4H-SiC in P63mc, Ga on Si's site next to S on C's site, 4H polytype, charge 0, spin 1/2, on the hexagonal site of C and the hexagonal site of Si, about C1 symmetry, nucleus: Si with 3 C at 1.83 to 1.84 Å and 1 S at 2.19 Å, with the most spin; r2SCAN on HSE06 geometries (remark: may not be the lowest state of this charge; the cell is far too small for this state; sensitive to the k-mesh); net spin on the atom (in its Voronoi cell): 0.126 electrons
amorphous Ga-Zn oxide (Ga:Zn = 1:5), Zn atom (bonded to 5 O; to 4 O without the defect; 2.48 Å from the defect) at interstitial H (charge +1; as a hydroxyl; nearest metals Zn at 2.5 Å, Zn at 2.6 Å, Zn at 2.6 Å, Zn at 2.7 Å and Zn at 2.7 Å); r²SCAN (remark: not checked against measurements; a learned potential made the glass; includes a lasting rearrangement of the glass; without the cell's charged background, about 0.2 eV higher per unit of positive charge; with the core hole its sign may differ); initial-state Zn 1s binding-energy shift (relative to its element's mean in the defect-free film): 0.11 eV; initial-state Zn 1s binding-energy shift (relative to the same atom without the defect): 0.19 eV
hydroxylated m-HfO2(001) at a bridging OH coverage of 7.6 nm⁻², surface O atom (bonded to H and 2 Hf; donating an H bond to O; 0.3 Å below the adsorbate-free surface's top heavy atom) beside the adsorbed product of the step O-H* + O-HfCl3* → (O)2HfCl2* + HCl (earlier: HfCl4 binds at O-H and loses Cl as HCl), coverage 0.95 per nm²; PBEsol ΔSCF on r2SCAN+rVV10 geometries (remark: its lab check passed, but had no case like this; the product may have lower forms); core-level O 1s binding energy (from the vacuum level of the adsorbate-free surface, calibrated to one measured line): 536.22 eV; core-level O 1s binding-energy shift (relative to the substrate's own line): 0.81 eV
sapphire (alumina), Hf at the Al position adjacent to N at the O position (Hf_{Al}–N_{O}), charge 0; r²SCAN (remark: such values missed their lab check, which had only other elements); initial-state Al 2p binding-energy shift from the perfect crystal (mean over 2 atoms 2.2 Å from the defect's centre): -0.31 eV; initial-state Al 2p binding-energy shift from the perfect crystal (one atom 2.6 Å from the defect's centre): -0.48 eV
ordered Ga0.125Al0.875N in Cm, K at the Ga position (K_{Ga}), an ordered alloy; DD-RSH-CAM; transition level above valence band (-1/-2): 2.86 eV; transition level below conduction band (-1/-2): 3.13 eV
cadmium telluride (CdTe), As at the Te position adjacent to P at the Te position (As_{Te}–P_{Te}), charge +2; r²SCAN; Bader charge of Cd (one atom 2.4 Å from the defect's centre): 0.58 e; Bader charge of Cd (mean over 2 atoms 3.2 Å from the defect's centre): 0.62 e; Bader charge of Te (one atom 3.5 Å from the defect's centre): -0.44 e; Bader charge of Cd (one atom 3.5 Å from the defect's centre): 0.59 e; Bader charge of Cd (one atom 3.6 Å from the defect's centre): 0.57 e; Bader charge of Te (one atom 4.2 Å from the defect's centre): -0.58 e
Ni(CH3CH(CH2)NCHCHNCH(CH3)CH3) adsorbed on Al-terminated NiAl(100); optB88-vdW//rev-vdW-DF2 (remark: the same calculation in rev-vdW-DF2 missed its lab check); formation energy (against Ni(s), CH4(g), NH3(g) and H2(g)): 3.82 eV
antipolar Pbca-Hf0.5Zr0.5O2 with 3.12% of the host cations replaced by magnesium and 3.12% by tungsten, stress-free, one quasi-random Hf15Zr15MgWO64 cell; HSE06 on r2SCAN+rVV10 geometries (remark: not checked against measurements); energy relative to the polar Pca21 phase: -9.0 meV per formula unit
interstitial C near the interface of nitrided SiO2 on 4H-SiC(11-20), 0.1 Å into the amorphous SiO2 from interface 2, bonded to 1 H + 1 N + 1 Si at charge +2, bonded to 1 O + 2 Si at charge -2; HSE06 (remark: one site in one model; the defect moves or rebonds away from this site; this method missed its lab check); transition level above valence band of amorphous SiO2 (+1/0): 2.83 eV; transition level below conduction band of amorphous SiO2 (+1/0): 4.64 eV
Si(100)-(2×1) passivated with one F per dimer atom (two per dimer), etch step (*Si)2SiF2 + Br(g) → (*Si)SiBrF2 + *Si• (Br• breaking the Si-Si back bond; once the site has reacted with 1 F2), 1.18 nm² cell; HSE06-D3(BJ)//r2SCAN+rVV10 with a CCSD(T) cluster correction (remark: not checked against measurements; the path was followed in a higher electronic state; without the halogen atom's spin-orbit coupling); reaction energy (from the separated reactants to the product): -1.31 eV
Re-doped InGaZnO4 (R3m, 11.1% of In sites substituted, 1.4×10²¹ cm⁻³), crystal with Ga and Zn in separate layers, periodic array of neutral dopants, at the undoped r2SCAN lattice, no spin-orbit coupling; TASK on r2SCAN geometries (remark: not checked against measurements); magnetic moment per dopant: 2.99 μB; magnetic moment on Re: 2.63 μB; magnetic moment on Re's neighbors: -0.01 μB
non-crystalline In-Zn oxide of metal composition In:Zn = 5:1, O atom (of a hydroxyl; neighbours Zn at 2.02 Å (which has 4 O), In at 2.18 Å (6 O), In at 2.37 Å (6 O); H at 0.992 Å; 0.99 Å from the defect) at interstitial H (charge +1; as a hydroxyl; nearest metals Zn at 2.4 Å, In at 2.6 Å, In at 2.7 Å, In at 3.0 Å and In at 3.1 Å); r2SCAN with half a core hole (remark: such values missed their lab check; a learned potential made the glass); shift of the onset of the O K-edge absorption (relative to the same atom without the defect): 1.71 eV; shift of the centroid of the O K-edge absorption (relative to the same atom without the defect): 1.55 eV
amorphous phase of In-Ga-Zn-O with 1:4:1 cation stoichiometry, Ga atom (bonded to 4 O; 3.40 Å from the defect) at interstitial H (charge -1; as H on metal; nearest metals Zn at 1.7 Å, In at 1.8 Å, Ga at 2.8 Å, Ga at 2.9 Å and Ga at 3.4 Å); r²SCAN (remark: such values missed their lab check; a learned potential made the glass; usually not the lowest form at this charge); quadrupole coupling C_Q of ⁷¹Ga: 14.9 MHz; field-gradient asymmetry η: 0.56
aqueous Si(OSiH3)(NH2)2-NHSiH3 + H3PO4 + H3O⁺ reaction (Si–N cleavage, silicon oxynitride cluster model), 3 further explicit waters, etchant at 1 mol/L, its parts already together, associative path; LC-ωPBE-D3(BJ)/SMD//B3LYP-D4 (remark: this method missed its lab check; probably overstates the barrier, as another protonated group would leave first; ωB97M-V's Si-N barriers are far below those from measured etch rates); Gibbs energy barrier at 25 °C (largest rise from the reactants or any minimum reached first): 42.3 kJ/mol; log10 of the Eyring rate per bond in s⁻¹ (25 °C, 1 mol/L of preassociated etchant): 5.4
slab model of the tetragonal Hf0.5Zr0.5O2 (101) surface (P42/nmc, free-standing, 6 cation layers), indexed on a 3.6 × 3.6 × 5.2 Å cell, Hf and Zr in alternate planes, with 2 H2O taken up on each face, doped with 1 Sr for Hf and 1 O vacancy per 45 Å² cell, dopants in the outermost cation layer at the face with the higher vacuum level before doping; r2SCAN+rVV10 (remark: not checked against measurements); solution energy (taking up rock-salt SrO and giving off monoclinic HfO2): -1.519 eV per Sr
an extra Co atom in amorphous GeS2, charge +3, Fermi level at mid-gap, mean over cells' lowest sites; DD-PBE0 on r2SCAN geometries (remark: not checked against measurements; a learned potential made the glass; the guest binds to a flaw of the glass in some cells; charge or spin leaves the guest in some cells; an electronic state is unsure); solution energy (against a free Co atom): -0.76 eV